DFT results

Task: estimate the r2SCAN result for Rb2Sc2In2O7 (space group P-31m, no. 162).
Answer: effective mass of electrons 0.51 m0

Task: estimate the r2SCAN+rVV10 result for RbVH2Cl8 (space group P-1, no. 2).
Answer: effective mass of electrons 7.50 m0

Task: estimate the r2SCAN+rVV10 result for Tl3Bi2NpTe6 (space group C2/m, no. 12).
Answer: effective mass of electrons 0.24 m0

Task: estimate the r2SCAN+rVV10 result for Tl2SeBr6 (space group I4/m, no. 87).
Answer: effective mass of electrons 0.45 m0

Task: estimate the r2SCAN result for Na2VAs2 (space group Ibam, no. 72).
Answer: effective mass of electrons 0.37 m0

Task: estimate the r2SCAN result for Rb2U3ZrO12 (space group R-3m, no. 166).
Answer: effective mass of electrons 17.00 m0

Q: What does r2SCAN+rVV10 give for C7H12ClNO3S (space group P-1)?
A: The effective mass of electrons is 23.00 m0.

Task: estimate the r2SCAN+rVV10 result for PbGeS3 (space group P21/c, no. 14).
Answer: effective mass of electrons 0.87 m0